Calculated properties

Task: estimate the r2SCAN+SOC result for an indium substitutional on silicon (site 2 of 5) in orthorhombic SnSi5 (Cmc21) (1 of 30 replaced).
Answer: energy of substitution 0.7 eV

Q: What does optPBE-vdW give for a silver substitutional on iridium (next to 6 Ir and 6 Ta) in tetragonal Ta4Ir5 (I4/mmm) (1 of 15 replaced) (remark: doubtful: it includes the strain energy of another functional's geometry)?
A: The energy of substitution is 2.4 eV.

Task: estimate the SevenNet-0 (machine-learned potential) result for a chromium substitutional on germanium in cubic Mn2CoGe (F-43m) (1 of 8 replaced).
Answer: energy of substitution 0.9 eV

Task: estimate the TM result for S substituting for N in W2N (P63/mmc) (1 in 8) (remark: doubtful: it includes the strain energy of another functional's geometry).
Answer: energy of substitution 1.6 eV

Task: estimate the r2SCAN+SOC result for Zr substituting for Sc in YScRhNi (F-43m) (1 in 8) (remark: doubtful: it includes the strain energy of another functional's geometry).
Answer: energy of substitution 0.3 eV

Q: What does r2SCAN give for an arsenic substitutional on germanium in trigonal GaGeSb (P-3m1) (1 of 8 replaced)?
A: The energy of substitution is 0.4 eV.

Task: estimate the r2SCAN result for S substituting for O (2-fold site) in ZnWO4 (P2/c) (1 in 16).
Answer: energy of substitution 3.6 eV

Q: What does HSE06 give for La substituting for Ca in Ca2RuZn3 (R-3m) (1 in 8)?
A: The energy of substitution is -0.2 eV.

Q: What does optB86b-vdW give for a platinum substitutional on gold in tetragonal ZrAuAl2 (P4/mmm) (1 of 8 replaced) (remark: doubtful: it includes the strain energy of another functional's geometry)?
A: The energy of substitution is -0.8 eV.

Task: estimate the r2SCAN+rVV10 result for a nickel substitutional on gold in orthorhombic Sc5Co2Au (Fmmm) (1 of 4 replaced).
Answer: energy of substitution 1.2 eV

Q: What does r2SCAN give for a hydrogen substitutional on oxygen (site 3 of 4) in triclinic Ag2CuAsO4 (P1) (1 of 16 replaced)?
A: The energy of substitution is 2.0 eV.

Task: estimate the PBEsol result for a cadmium substitutional on ruthenium in tetragonal RuAl2 (I4/mmm) (1 of 16 replaced).
Answer: energy of substitution 3.0 eV